Simulation summary

At the r2SCAN level, tetragonal Ba2Ag2SeTeF2 in P4mm (+1.5% biaxial strain in the (100) plane) shows a lowest optical phonon at the zone centre (negative if imaginary) of 36.90 cm⁻¹.